Calculated properties

Compound, Space group, Case, Functional, Remark, Anisotropic part (A∥ − A_iso)/2 of the ⁶³Cu hyperfine interaction [MHz]
diamond-cubic germanium, No. 227, "substitutional copper impurity, at the measured lattice, charge 0, spin 1/2, about Cs symmetry, nucleus: Cu with 4 Ge at 2.30 to 2.38 Å, part of the defect and with the most spin", r2SCAN on HSE06 geometries, "transition-metal guests' couplings missed their lab check; probably depends on the cell's size; sensitive to the k-mesh; rough, as it's sensitive to the k-mesh; the orbital term is left out, and may be large", 35.6
hexagonal lanthanum oxide, No. 164, "copper replacing lanthanum, charge -1, spin 1/2, about Cs symmetry, nucleus: Cu with 4 O at 1.93 to 2.12 Å and 2 La at 3.20 Å, part of the defect and with the most spin", PBEsol on HSE06 geometries, "transition-metal guests' couplings missed their lab check; the orbital term is left out, and may be large", -202
α-alumina, No. 167, "copper-gallium pair (Cu_{i}–Ga_{Al}), charge +3, spin 1, about C1 symmetry, nucleus: Cu with 6 O at 1.90 to 1.92 Å and 1 Al at 2.28 Å, part of the defect and with the most spin", DD-PBE0 on HSE06 geometries, "transition-metal guests' couplings missed their lab check; the orbital term is left out, and may be large", -8.82
rutile tin dioxide, No. 136, "copper replacing tin, charge 0, spin 3/2, about C2v symmetry, nucleus: Cu with 6 O at 1.92 to 2.08 Å, part of the defect and with the most spin", HSE06, "transition-metal guests' couplings missed their lab check; the ground state is unsure; the orbital term is left out, and may be large", -12.7
wurtzite zinc oxide, -, "nitrogen-copper pair (N_{O}–Cu_{Zn}), charge -1, spin 1/2, about C3v symmetry, nucleus: Cu with 1 N at 1.87 Å and 3 O at 2.04 Å, part of the defect and with the most spin", HSE06, "transition-metal guests' couplings missed their lab check; the orbital term is left out, and may be large", 282